First-principles data

With HSE06@PBE, we obtain for monoclinic Li₂TaNbO₆ in C2 (under uniaxial strain of +0.5% in the [010] direction) a calculated band-gap energy of 5.77 eV.
Calculations on zinc-blende copper monochloride in F4̄3m with PBE yield a crystallographic density D_x of 4.116 g/cm3, an average nearest-neighbor distance of 2.350 Å, a cell parameter a of 5.426 Å and an average Cl-site bond length (4 nearest neighbors) of 2.350 Å. As measured, CuCl (F-43m) has a density of 4.14 g/cm³ (cubic, 298 K) and a = 5.406 Å (γ, cubic, 298 K).
With PBEsol, we obtain for AuBiSe2 in P3m1 (at 2 GPa) a cell parameter a of 4.240 Å, a lattice parameter c of 6.913 Å, a crystallographic density D_x of 8.699 g/cm3, an average nearest-neighbor distance of 2.688 Å, a d_min(Bi–first shell) of 2.855 Å and a longest Bi–neighbour distance in the first coordination sphere of 2.882 Å.
Calculations on monoclinic AuHgPbP₂ in Cm (under uniaxial strain of -1.2% in the [001] direction) with PBE yield a density of electronic states g(E) within roughly 0.2 eV on either side of the Fermi level of 0.328 states/eV per atom.
Calculations on rhombohedral Mo₂PS₂ in R3̄m (at 6 GPa) with PBE+D3(BJ) yield an atomic volume of 14.8 A^3/atom.
Calculations on Pb2ZrNbO6 in P4/mmm with SevenNet-0 (machine-learned potential) yield an atomic volume of 14.4 A^3/atom.
With PBEsol, we obtain for KAg3Li4S4 in P-43m (remark: doubtful: the cell is unstable against strain in DFT) a C11 of 79.20 GPa, a C12 of 40.75 GPa and a C44 of -2.13 GPa.
With PBEsol, we obtain for luzonite-type Ga₀.₇₅In₀.₂₅N an atomic volume of 12.3 A^3/atom.
With r²SCAN+D4, we obtain for In2PAs in P3m1 a lowest Γ-point phonon frequency excluding acoustic modes (imaginary reported as negative) of 37.91 cm^-1.
Calculations on tetragonal Na₂CsScF₆ in I4/m with r2SCAN yield an electron band mass of 0.60 m0.
Calculations on tetragonal Ba₂ZrPbO₆ in P4/mmm (biaxial ε_∥ = -1%, (110) plane) with vdW-DF-C09 (remark: doubtful) yield a harmonic mean of the directional hole effective masses of 1.162 m0.
Calculations on tetragonal Sr₂NbSnO₆ in P4/mmm with PBEsol yield an atomic volume of 13.3 A^3/atom.
Calculations on orthorhombic WCoPtNi in Pmmm (biaxial ε_∥ = +0.8%, (001) plane) with MACE-MPA-0 (machine-learned potential) yield an atomic volume of 13.3 A^3/atom.
With PET-OMat-S (machine-learned potential), we obtain for trigonal InGaAlSb₃ in P3m1 an atomic volume of 32.2 A^3/atom.
Calculations on LaBiGa2O6 in R3 with BLYP yield a B_0 of 103 GPa.
Calculations on cubic ordered Sn₀.₃₇₅Si₀.₆₂₅ in P4̄3m with PET-OMat-S (machine-learned potential) yield an atomic volume of 25.8 A^3/atom.
Calculations on tetragonal ordered Zr₀.₂₅Ti₀.₇₅N in I4/mmm with GFN1-xTB (tight binding) yield an atomic volume of 9.4 A^3/atom.
With PBEsol+D3, we obtain for cubic lithium zinc nitride (LiZnN) in F4̄3m a Voigt-Reuss-Hill Poisson ratio ν_VRH of 0.193, an aggregate compressional wave velocity V_P of 6.438 km s⁻¹, a v_t (polycrystal) of 3.972 km s⁻¹ and a Debye temperature derived from elastic moduli of 619.8 K.
Calculations on trigonal TaMoSe₃Te in P3m1 with rev-vdW-DF2 yield a density of electronic states g(E) within roughly 0.2 eV on either side of the Fermi level of 0.592 states/eV per atom.
Calculations on trigonal RbNaGeF₆ in P3m1 with vdW-DF yield an electron band mass of 0.72 m0.
With PET-MAD-S 1.6 (machine-learned potential), we obtain for monoclinic ordered Sn₂.₅Ge₁.₅Pb in Cm a B_0 of 44 GPa.
With PBEsol, we obtain for a nanosheet of MoTe₄Br (uniaxial ΔL/L_0 = -1% along the in-plane direction orthogonal to a shortest lattice vector) a calculated minimum direct energy gap of 1.051 eV.
Calculations on NiCdSn8 in C222 with LDA (remark: doubtful: it includes the strain energy of another functional's geometry) yield an enthalpy of formation of -0.04 eV/atom.
With r2SCAN, we obtain for a nanosheet of GeSb₂Se₄ (uniaxial ΔL/L_0 = -2% along the in-plane direction orthogonal to a shortest lattice vector) (remark: doubtful) a conduction band minimum below the vacuum level of 4.56 eV.